Calculated properties

Mn5Si3-type Zr5Si3 [P63/mcm], temperature: 1600; PET-MAD, by classical dynamics at 300 K; linear expansion coefficient α at 300 K from uMLIP molecular dynamics: 7.5 ppm/K
cubic ScRu₃C [#221], temperature: 1600; PET-MAD, by classical dynamics at 300 K; linear expansion coefficient α at 300 K from uMLIP molecular dynamics: 8.4 ppm/K
orthorhombic LiMg₂In [#59], temperature: 800; PET-OMat, by classical dynamics at 300 K; linear expansion coefficient α at 300 K from uMLIP molecular dynamics: 31.6 ppm/K
Th3P4-type La₃Se₄, temperature: 1200; PET-MAD, by classical dynamics at 300 K; linear expansion coefficient α at 300 K from uMLIP molecular dynamics: 15.4 ppm/K
tetragonal V₂H [#134], temperature: 800; PET-MAD, by classical dynamics at 300 K; linear expansion coefficient α at 300 K from uMLIP molecular dynamics: 2.9 ppm/K